Q: What does DFT-r2SCAN give for Ag2Te2O7 (space group Imma) (+1.5% biaxial (001) strain at constant perpendicular cell length)?
A: The average nearest-neighbor distance is 2.006 Å, the shortest Ag–X distance (X in the first shell) is 2.295 Å and the maximum first-shell bond length around silver is 2.809 Å.

Q: What does DFT-HSE06 give for Si2CGe (space group Pmc21) (-1.5% biaxial strain in the (100) plane, other dimensions held)?
A: The density of states within about 0.2 eV of the Fermi energy is 0.023 states/eV per atom.